{"compound": "elemental silicon (Si)", "system": "point defect Br(Si), q = +2, 1 unpaired spin", "method": "HSE06 hybrid DFT", "remark": "from a small supercell, whose images affect the defect strongly", "distance from Br to Si (the 3 nearest Si) [Å]": 2.69, "distance from Br to Si (the 4th nearest Si) [Å]": 2.72}
{"compound": "reaction Ir(CH2CHCHCH2)(Cp)* → Ir(CH2CHCHCH2)* + (Cp)* on Ir(211) precovered with 5.5 H per nm²", "system": "surface cell area 1.82 nm²", "method": "harmonic transition-state theory on RPBE//rev-vdW-DF2", "remark": "the barrier may be far too high, as the path may not begin at the reactant's lowest pose; DFT didn't follow the whole path; may be too fast, as any rise to the separated fragments isn't counted", "log10 of the forward rate constant in s⁻¹ (200 °C)": -8.1, "log10 of the forward rate constant in s⁻¹ (300 °C)": -4.6, "log10 of the forward rate constant in s⁻¹ (400 °C)": -2.1, "log10 of the reaction probability per collision from the gas (300 °C, if the layer doesn't block it)": -13.0}
{"compound": "wurtzite AlN", "space_group": "P63mc", "system": "Mg on Al's site next to Ti on Al's site, charge 0, atom: N with 1 Ti at 1.87 Å, 2 Al at 1.88 Å and 1 Mg at 2.07 Å, 1.9 Å from the defect", "method": "HSE06 ΔSCF on r2SCAN geometries", "remark": "such values missed their lab check", "core-level N 1s binding-energy shift (relative to the perfect crystal) [eV]": -0.09}
{"compound": "beta-trisilicon tetranitride", "system": "point defect Rh(Si), charge 0, spin 1/2, about Cs symmetry, nucleus: Si with 4 N at 1.71 to 1.75 Å, 2.96 Å from the atom with the most spin, mean of 2 alike", "method": "r2SCAN on HSE06 geometries", "remark": "the isotropic part lacks core polarization", "isotropic ²⁹Si hyperfine coupling a [MHz]": -8.10, "axial ²⁹Si hyperfine coupling b (A∥ = a + 2b) [MHz]": -0.87}
{"compound": "an As dangling bond (backed by two Ga and one In) near the interface of Al2O3 on In0.5Ga0.5As(110)", "system": "1.0 Å into the In0.5Ga0.5As from interface 1, the upper (110) face of In0.5Ga0.5As against Al2O3, total charge 0, reaction: As• + H2O → As-OH + H", "method": "LC-ωPBE", "remark": "one path at one site in one model; the released atom ends up bonded, not free; an end point may not be fully relaxed; the path dips below its start; not checked against measurements", "reaction energy (final less initial state) [eV]": 1.18}
{"compound": "HfO2 (monoclinic, (001) orientation) on SiO2 (amorphous)", "system": "Hf atom (bonded to 5 O at 1.94 to 2.35 Å; 1.9 Å from the defect's centre; 1.3 Å into the monoclinic HfO2 from the interface) at an O vacancy (charge -1; spin moment 1 μB; 2.5 Å into the monoclinic HfO2 from the interface) in a stack", "method": "PBEsol ΔSCF on HSE06 geometries", "remark": "atoms' shifts narrowly missed their lab check; one small model of the interface; the mean of any spin-split line; the frozen core made Hf's shifts 21% too large in test molecules", "core-level Hf 4f binding-energy shift (relative to the same atom without the defect) [eV]": -1.48}
{"compound": "(101) surface of α-cristobalite SiO2 with 4.9 Q³ silanols/nm²", "system": "band of the rock of CH3 bonded to C (mixed with the C-C stretch of CH3 bonded to C; the 2nd highest in wavenumber of 3 such; 5 modes per cell) at the reacting site after the step O-H* + Mo(NtBu)2(NMe2)2 → O-Mo(NtBu)2(NMe2)* + HNMe2, cell area 1.6 nm²", "method": "r2SCAN+rVV10", "remark": "such values missed their lab check in r2SCAN+rVV10; the product may have lower forms", "harmonic wavenumber of the band's lowest mode [cm-1]": 920, "harmonic wavenumber of the band's highest mode [cm-1]": 959}
{"compound": "a-In–Ga–Zn–O with cation ratio In:Ga:Zn = 1:2:1", "system": "Zn atom (neighbours O at 1.98, 2.01, 2.06, 2.08 and 2.16 Å; nearest metal Zn at 2.99 Å), undefected host, quenched structure no. 5", "method": "r2SCAN meta-GGA", "remark": "not checked against measurements; a learned potential made the glass", "initial-state Zn 1s binding-energy shift (relative to its element's mean in the defect-free film) [eV]": -0.42}